1. cesium azide (CsN3) (R-3m, no. 166): PET-OMat-S (machine-learned potential) volume 28.7 Å^3/atom